## bcc Mo(110) / 1 atomic plane of bcc Ta(110) / bcc Mo(110) junction, layers bottom-up, max. strain 3.1%, close-packed directions parallel
r²SCAN results
remark: an idealized interface
Ta–Mo interlayer distance (Mo on top): 2.28 angstrom
smallest Ta–Mo nearest-neighbor distance at the interface with the upper Mo: 2.79 angstrom

## RhLuGe (space group Pnma), geometry optimized at the r²SCAN level, axis convention b < a < c
PBEsol + Boltzmann transport with a constant mean free path results
remark: not checked against measurements
transverse orbital magnetoresistance Δρ/ρ at Bλ = 100 T nm (averaged over three axes): 0.77 %
transverse orbital magnetoresistance Δρ/ρ at Bλ = 1000 T nm (averaged over three axes): 24 %
longitudinal orbital magnetoresistance Δρ/ρ at Bℓ = 100 T nm, averaged over three axes: 0.41 %
longitudinal orbital magnetoresistance Δρ/ρ at Bℓ = 1000 T nm, averaged over three axes: 12 %

## O2* → 2 O* on CO-precovered Rh(111) (6.0 CO/nm²), simulation cell of 1.01 nm² in the surface plane
RPBE//rev-vdW-DF2 results
remark: not checked against measurements
Δ_rE for separately adsorbed species: -2.14 eV

## bare amorphous InGaZnO4, O atom (bonded to C, and to Zn of the surface) of intact adsorbed W(CO)6, coverage 0.86 per nm²
HSE06 ΔSCF on r2SCAN+rVV10 geometries results
remark: its lab check passed, but had no case like this; one small patch, and a learned potential made the glass; a bond of the surface opens
O 1s binding energy (referenced to the vacuum level of the adsorbate-free surface, calibrated to one measured line): 537.70 eV
XPS chemical shift of O 1s from the substrate component: 1.65 eV

## α-alumina, point defect Fe_Al, charge -1, spin 2, about C1 symmetry, nucleus: Al with 6 O at 1.86 to 1.98 Å, 3.43 Å from the atom with the most spin
HSE results
remark: the isotropic part lacks core polarization
principal ²⁷Al hyperfine coupling of smallest magnitude: 1.23 MHz
principal ²⁷Al hyperfine coupling of second-largest magnitude: 1.35 MHz
principal ²⁷Al hyperfine coupling of largest magnitude: 3.09 MHz

## amorphous Ga2O3 (a-Ga2O3), Ga atom (bonded to 4 O; 2.72 Å from the defect) at interstitial H (charge -1; as H on metal; nearest metals Ga at 1.6 Å, Ga at 2.0 Å, Ga at 2.7 Å, Ga at 2.8 Å and Ga at 3.2 Å)
r²SCAN results
remark: such values missed their lab check; a learned potential made the glass; usually not the lowest form at this charge
nuclear quadrupole coupling constant C_Q of ⁷¹Ga: -22.1 MHz
asymmetry parameter η of the electric field gradient tensor: 0.22

## 4H-SiC (P63mc) with N on 1.56% of the C sites (7.6×10²⁰ cm⁻³), periodic array of neutral dopants, site beside 4 Si (quasi-cubic), at the undoped r2SCAN lattice, site symmetry 3m, no spin-orbit coupling
LAK on r2SCAN geometries results
remark: not checked against measurements; another form is close in energy, and other methods may prefer it
penetration of the Fermi level into the rigid conduction band of the undoped host filled with as many electrons: 0.284 eV
rigid-band density of states at the Fermi level of the undoped host at the same electron concentration: 5.8e+21 per eV per cm³

## gas-phase reaction ReI(CO)5 → ReI(CO)4 + CO
PBE0-D3(BJ) results
d(Re-C) to the leaving ligand in the reactant: 2.001 angstrom
total Wiberg-Mayer bond order to the leaving ligand: 0.79
relaxed force constant of the bond that breaks: 246 N/m
Bader charge of the leaving ligand in the reactant: -0.15 e
electronic dissociation energy to unrelaxed fragments: 207 kJ/mol

## benzene adsorbed on bare Co(0001), molecularly adsorbed at 1.19 per nm²
r2SCAN+rVV10 results
shortest C_ads–Co_surf bond distance: 2.01 angstrom
maximum adsorption-induced C–C bond length change: 0.048 angstrom
largest change in C-H bond length on adsorption: 0.010 angstrom

## unsupported (101) nanosheet comprising 8 cationic layers of orthorhombic Pca21-ZrO2, polar axis ∥ c, double-sided NH3 adsorption at 1 per 37 Å² per face
r2SCAN+rVV10 results
remark: not checked against measurements; it may have no barrier to the lower form; sensitive to the arrangement of H; only metastable
vacuum level (VL) offset of the +P face with respect to the −P face: -1.27 eV
ionization potential change ΔI compared with the bare slab (bulk valence band top to vacuum level, both faces averaged): -0.05 eV

## thermal ALD of RuSi on Ru/Si-terminated CsCl-type RuSi(110) from Ru(chd)(CO)3, then Si3H8, doses: 10 Pa for 2 s then 100 Pa for 10 s, with 5 s purges, chd: 1,3-cyclohexadiene
a mean-field microkinetic model on RPBE//rev-vdW-DF2 (worse than guessing on published processes) results
remark: this model missed its lab check; growth from the precursor alone may be false; the model has no sink for the precursor's carbon, so any that stays limits growth; no growth of RuSi; that may be false, as this functional puts deposition too far uphill
net Ru gain per ALD cycle at a substrate temperature of 400 °C: 0.00 atoms/nm²
net Si gain per ALD cycle at a substrate temperature of 400 °C: 0.00 atoms/nm²

## orthorhombic tantalum(V) nitride, point defect Si_Ta, 8f position, CN = 6 (N), average neighbour distance 2.09 Å
HSE results
remark: a further charge may be stable; not checked against measurements
highest stable charge q: 3 e
q_min (lowest stable charge state): -1 e

## wurtzite GaN (space group P63mc), vacancy of Ga next to interstitial H, in its lowest form at each charge
DD-r2SCAN results
remark: not checked against measurements
minimum principal component of the elastic dipole tensor, charge state -1, Fermi level at the valence band maximum (positive for expansion): 0.9 eV
intermediate principal component of the defect elastic dipole in charge state -1, Fermi energy at the valence-band maximum, positive for a defect that expands the host: 1.9 eV
largest eigenvalue of the defect force-dipole tensor at charge -1, with the Fermi level at the valence band edge (positive when the defect expands the lattice): 5.7 eV

## gas-phase reaction TaEt → Ta + Et
a collision-limit estimate on r2SCAN-D4//PBE0-D3(BJ) results
remark: not checked against measurements; spin-orbit coupling is treated only roughly
upper-limit estimate of log10(k_∞ / s⁻¹) at T = 200 °C: -6.5
upper-limit estimate of log10(k_∞ / s⁻¹) at T = 300 °C: -2.6
upper-limit estimate of log10(k_∞ / s⁻¹) at T = 400 °C: 0.1

## single Ru adatom on Mo(110) with W in a quarter of its top layer
RPBE results
remark: not checked against measurements; the added element's arrangement is assumed
E_a for hopping along the fast-diffusion direction: 0.837 eV

## splitting of adsorbed Ta(NH)Br3 into adsorbed TaNBr3 and one hydrogen adatom on the nitrogen-terminated (10-11) plane of epsilon-phase TaN
harmonic transition-state theory on RPBE//rev-vdW-DF2 results
log₁₀ of the forward rate constant k_f (s⁻¹) at 200 °C: 8.0
log₁₀ of the forward rate constant k_f (s⁻¹) at 300 °C: 9.0
log₁₀ of the forward rate constant k_f (s⁻¹) at 400 °C: 9.6
log10 of the reverse rate coefficient in s⁻¹ per surface site at 300 °C, for unit coverages of the reacting species: -3.5

## SiH3 elimination from gaseous Co(SiH3)(CO)⁺ yielding Co(CO)⁺
ωB97M-V//ωB97X-D3(BJ) results
remark: not checked against measurements; spin-contaminated
reaction energy for dissociation at 0 K: 1.90 eV

## an isolated pair of neutral Zn and Se atoms, lowest electronic state found, spin-unrestricted
scalar-relativistic r2SCAN results
expectation value of the total spin-squared operator S² at r = 0.6 Å: 0.00
expectation value of the total spin-squared operator S² at r = 0.7 Å: 2.01
expectation value of the total spin-squared operator S² at r = 0.8 Å: 0.00
expectation value of the total spin-squared operator S² at r = 0.9 Å: 0.00
expectation value of the total spin-squared operator S² at r = 1 Å: 0.00
expectation value of the total spin-squared operator S² at r = 1.1 Å: 0.00

## a-InGaZnO (In:Ga:Zn = 2:1:1), Ga atom (bonded to 4 O at 1.80 to 1.96 Å), non-defective cell, melt-quench realization 2
LAK on r2SCAN geometries results
remark: such values missed their lab check; a learned potential made the glass
nuclear quadrupole coupling constant C_Q of ⁷¹Ga: 21.4 MHz

## GaF3(01-12) at its fivefold site, reaction Ga(CH3)2* + F* + CH4(g) → Ga(CH3)3* + HF(g) at a top Ga atom (originally bonded to 5 F), 2.01 nm² cell
ωB97M-V//r2SCAN+rVV10 results
remark: not checked against measurements; a state may be metastable
reaction energy of the ligand uptake step: 1.99 eV

## gas-phase ion-pair formation e⁻ + BHEt → BEt⁺ (rearranged) + H⁻ + e⁻
B2GP-PLYP-D3(BJ)//ωB97X-D3(BJ) results
remark: not checked against measurements
thermodynamic threshold energy at 0 K: 11.14 eV

## monoclinic hafnium oxide, point defect Os_Hf, spin state with total moment 1 μB for defect charge +3 and 2 μB for defect charge +2
HISS results
remark: the host also self-traps holes; such barriers missed their lab check, and real ones can be far lower
ΔE_b for hole capture, q = +2 (classical, from potential energy curves along the configuration coordinate): 0.03 eV
Marcus barrier for hole capture in charge state +2: 0.03 eV

## H/Si0.5Ge0.5(100)-(2×1) with two H per dimer, one on each atom, C atom (in C2H5; bonded to 2 H and C, and to Si of the surface) of reacted C2H4 (turned into C2H5 (with H from the slab, on Si)), adsorbate coverage of 0.82 per nm²
r2SCAN+rVV10 results
remark: one random arrangement of the alloy; other products may be lower
carbon–hydrogen bond length: 1.10 angstrom
bond distance R(C–C): 1.53 angstrom
adsorbate–surface C–Si bond length: 1.89 angstrom
z coordinate relative to the highest non-hydrogen atom of the slab without adsorbate: 1.7 angstrom

## 4H-silicon carbide, point defect Sn_C, site 2b, first coordination shell 4 × Si, average site–Si distance 1.88 Å
DD-RSH-CAM results
q_min (lowest stable charge state): 0.00 e

## ZnO (space group P63mc) doped with 1.2×10²¹ cm⁻³ Al (2.78% of the Zn sublattice), periodic neutral impurities, r2SCAN lattice of the undoped host, spin-orbit coupling neglected
r²SCAN results
remark: not checked against measurements
impurity potential seen by electrons 1.05 eV from E_C at a crystal momentum transfer of 0.60 Å⁻¹ (rms matrix element × V_cell): 13 eV Å³

## cubic boron nitride, point defect Al_i, 1E20 defects/cc, defect charge +3, free-carrier scattering off
HSE06 (partly with r2SCAN force constants) + T-matrix and Boltzmann transport results
remark: the same calculation in r2SCAN missed its lab check on dopants that give free carriers; the defect's scattering is probably a little low
LTC at 300 K with the defect modelled as massless and altering only the interatomic force constants: 374 W/m-K

## a-InGaZnO (In:Ga:Zn = 2:2:1), O atom (bonded to 1 In and 2 Ga; 2.62 Å from the defect) at interstitial H (charge +1; as a hydroxyl; nearest metals Ga at 2.3 Å, Ga at 2.5 Å, Ga at 2.5 Å, In at 2.6 Å and Zn at 3.0 Å)
r²SCAN results
remark: not checked against measurements; a learned potential made the glass; without the cell's charged background, about 0.2 eV higher per unit of positive charge; with the core hole its sign may differ
initial-state O 1s core-level binding energy shift relative to the O average in the defect-free film: -0.21 eV
initial-state O 1s core-level binding energy shift relative to the same atom in the defect-free structure: 0.16 eV

## Si(111), with one H on each top Si atom, etch step (*Si)SiI3 + HF(g) + H2O(g) → *SiH + H2O(g) + SiI3F(g) (HF breaking the last Si-Si back bond, with H2O as the proton's relay), 1.15 nm² cell
r2SCAN+rVV10 results
remark: the saddle covers only part of the step; so low a frequency is only rough
lower bound on the wavenumber of the unstable (imaginary) mode at the TS: 106 1/cm

## BH on W(110), simulation cell of 1.14 nm² in the surface plane
optB88-vdW//rev-vdW-DF2 results
adlayer formation energy per adsorbate at 20.2/nm², with gaseous BH3 and H2 as reference states: -1.51 eV
adlayer formation energy per adsorbate at 23.7/nm², with gaseous BH3 and H2 as reference states: -1.30 eV

## Hf(NH)I2* → Hf(HI)NI* on Hf/N-terminated HfN(100)
RPBE//rev-vdW-DF2 results
remark: this method puts whole depositions too far uphill; the program warned about an electronic state
Δ_rE for separately adsorbed species: 2.45 eV

## CoCp(CO)2 adsorbed on bare Ru(0001), coverage 0.99 per nm², intact
r2SCAN+rVV10 results
remark: at best metastable, as a reacted form is lower in r2SCAN+rVV10
shortest Co_ads–Ru_surf bond distance: 2.62 angstrom
shortest C_ads–Ru_surf bond distance: 2.12 angstrom
shortest O_ads–Ru_surf bond distance: 2.16 angstrom
largest change in Co-C bond length on adsorption: 0.179 angstrom
largest change in C-O bond length on adsorption: 0.103 angstrom
maximum adsorption-induced C–C bond length change: -0.013 angstrom

## a-InGaZnO (In:Ga:Zn = 1:1:2), O atom (bonded to 1 In and 3 Zn; 2.62 Å from the defect) at an O vacancy (charge 0; the missing O was bonded to 2 In and 2 Zn; nearest metals Zn at 1.7 Å, In at 1.8 Å, In at 2.5 Å, Zn at 2.6 Å and Zn at 3.5 Å)
r²SCAN results
remark: such values missed their lab check; a learned potential made the glass
electric quadrupole coupling constant C_Q of the O-17 nucleus: -1.81 MHz
asymmetry parameter η of the electric field gradient tensor: 0.56